{"formula": "LaCu2", "sg": "P6/mmm", "xc": "PBE+D3(BJ)", "DOS near E_F (about ±0.2 eV) [states/eV per atom]": 0.630, "average band velocity magnitude at E_F [10⁵ m/s]": 5.226}
{"formula": "WC-type vanadium carbide", "case": "-2% (0001) biaxial strain", "xc": "LDA", "DOS near E_F (about ±0.2 eV) [states/eV per atom]": 1.060, "average band velocity magnitude at E_F [10⁵ m/s]": 2.649, "maximum atom-resolved spin moment [μB]": 0.001, "strain energy [meV per atom]": 13.49, "direction-averaged in-plane stress σ_ip (positive for tension) [GPa]": -12.97}
{"formula": "TiNbO4", "sg": "I-4m2", "case": "+1.6% uniaxial strain along [110]", "xc": "WC", "DOS near E_F (about ±0.2 eV) [states/eV per atom]": 0.637, "spin polarisation of the electronic states near the Fermi level [%]": 39.57, "maximum atom-resolved spin moment [μB]": 0.315, "strain energy [meV per atom]": 1.420, "longitudinal stress in uniaxial tension (+) or compression (−) [GPa]": 2.092}
{"formula": "hexagonal zirconium nitride", "sg": "No. 194", "case": "+1% [0001] uniaxial strain", "xc": "PBEsol", "DOS near E_F (about ±0.2 eV) [states/eV per atom]": 0.275, "strain energy [meV per atom]": 1.872, "longitudinal stress in uniaxial tension (+) or compression (−) [GPa]": 4.831}
{"formula": "hexagonal manganese selenide", "sg": "No. 194", "case": "at 8 GPa", "xc": "revPBE", "remark": "not the ground state", "DOS near E_F (about ±0.2 eV) [states/eV per atom]": 0.675, "average band velocity magnitude at E_F [10⁵ m/s]": 4.019, "spin polarisation of the electronic states near the Fermi level [%]": 1.94, "maximum atom-resolved spin moment [μB]": 3.771}
{"formula": "rhombohedral Hg2PBr", "sg": "No. 166", "xc": "LDA", "DOS near E_F (about ±0.2 eV) [states/eV per atom]": 0.347, "average band velocity magnitude at E_F [10⁵ m/s]": 6.082}
{"formula": "tetragonal Fe6CoPt", "sg": "No. 123", "xc": "r2SCAN", "DOS near E_F (about ±0.2 eV) [states/eV per atom]": 0.374, "spin polarisation of the electronic states near the Fermi level [%]": -32.00, "maximum atom-resolved spin moment [μB]": 3.095}
{"formula": "B19 MoIr", "case": "+1% [010] uniaxial strain", "xc": "r2SCAN", "DOS near E_F (about ±0.2 eV) [states/eV per atom]": 0.663, "average band velocity magnitude at E_F [10⁵ m/s]": 5.840, "strain energy [meV per atom]": 2.562, "longitudinal stress in uniaxial tension (+) or compression (−) [GPa]": 5.403}
{"formula": "tetragonal Co3Pt2Ni3", "sg": "No. 115", "case": "(001)-plane biaxial strain: +1.6%, cell clamped out of plane", "xc": "rSCAN", "DOS near E_F (about ±0.2 eV) [states/eV per atom]": 0.758, "spin polarisation of the electronic states near the Fermi level [%]": -60.51, "maximum atom-resolved spin moment [μB]": 2.129, "strain energy [meV per atom]": 8.167, "direction-averaged in-plane stress σ_ip (positive for tension) [GPa]": 6.961}
{"formula": "cubic Pd3Al", "sg": "No. 221", "xc": "WC", "DOS near E_F (about ±0.2 eV) [states/eV per atom]": 0.809, "average band velocity magnitude at E_F [10⁵ m/s]": 3.408}
{"formula": "beta-NiZn", "sg": "No. 221", "xc": "PBE", "DOS near E_F (about ±0.2 eV) [states/eV per atom]": 0.604, "average band velocity magnitude at E_F [10⁵ m/s]": 4.699}
{"formula": "face-centered cubic iridium", "xc": "PBE", "DOS near E_F (about ±0.2 eV) [states/eV per atom]": 0.939, "average band velocity magnitude at E_F [10⁵ m/s]": 7.757, "Hill-averaged shear modulus G_H [GPa]": 223.4, "polycrystalline Young's modulus (Hill) [GPa]": 552.6, "elastic tensor component C11 [GPa]": 587.0, "elastic tensor component C12 [GPa]": 231.6, "experiment": "shear modulus = 220.41 GPa (298 K, average of experimental values), Young's modulus = 517 GPa, C11 = 580 GPa (single crystal, 300 K), C12 = 249 GPa (fcc)"}
{"formula": "TaWSi2C4", "sg": "P3m1", "xc": "SCAN", "DOS near E_F (about ±0.2 eV) [states/eV per atom]": 0.363}
{"formula": "rhombohedral ordered Ta0.5Nb0.5C", "sg": "No. 166", "case": "+3% (0001) biaxial strain", "xc": "PBE", "DOS near E_F (about ±0.2 eV) [states/eV per atom]": 0.363, "average band velocity magnitude at E_F [10⁵ m/s]": 7.075, "strain energy [meV per atom]": 35.86, "direction-averaged in-plane stress σ_ip (positive for tension) [GPa]": 16.30}
{"formula": "tetragonal ordered In0.5Al0.5HfO3", "sg": "No. 123", "xc": "SCAN", "DOS near E_F (about ±0.2 eV) [states/eV per atom]": 0.044}
{"formula": "orthorhombic ordered Sn0.4Si0.1Ge0.5", "sg": "No. 44", "xc": "rev-vdW-DF2", "DOS near E_F (about ±0.2 eV) [states/eV per atom]": 0.091}
{"formula": "tetragonal copper gallium diselenide", "sg": "No. 123", "xc": "PBEsol", "DOS near E_F (about ±0.2 eV) [states/eV per atom]": 0.397, "average band velocity magnitude at E_F [10⁵ m/s]": 7.689}
{"formula": "FeB-type zirconium monosilicide", "xc": "LDA", "DOS near E_F (about ±0.2 eV) [states/eV per atom]": 0.257}
{"formula": "rhombohedral ZrHfCN", "sg": "No. 160", "xc": "RPBE", "DOS near E_F (about ±0.2 eV) [states/eV per atom]": 0.233, "average band velocity magnitude at E_F [10⁵ m/s]": 8.647}
{"formula": "Ga3AsBi2", "sg": "P3m1", "case": "on the lattice of Ga3AsSb2", "xc": "revPBE", "DOS near E_F (about ±0.2 eV) [states/eV per atom]": 0.097}
{"formula": "trigonal hafnium ditelluride", "sg": "No. 164", "case": "-3% [1-100] uniaxial strain", "xc": "PBE+D3(BJ)", "DOS near E_F (about ±0.2 eV) [states/eV per atom]": 0.311, "average band velocity magnitude at E_F [10⁵ m/s]": 5.468, "strain energy [meV per atom]": 5.956, "longitudinal stress in uniaxial tension (+) or compression (−) [GPa]": -2.200}
{"formula": "tetragonal HfWO4", "sg": "No. 123", "xc": "LDA", "DOS near E_F (about ±0.2 eV) [states/eV per atom]": 0.774}
{"formula": "CuO", "sg": "P42/mmc", "case": "+2.4% uniaxial strain along [001], other dimensions held", "xc": "LDA", "DOS near E_F (about ±0.2 eV) [states/eV per atom]": 0.543, "average band velocity magnitude at E_F [10⁵ m/s]": 3.070, "strain energy [meV per atom]": 7.265, "longitudinal stress in uniaxial tension (+) or compression (−) [GPa]": 9.024}
{"formula": "orthorhombic NbTiMoN3", "sg": "No. 38", "case": "-1.6% (001) biaxial strain", "xc": "LDA", "DOS near E_F (about ±0.2 eV) [states/eV per atom]": 0.166, "strain energy [meV per atom]": 13.42, "direction-averaged in-plane stress σ_ip (positive for tension) [GPa]": -13.44}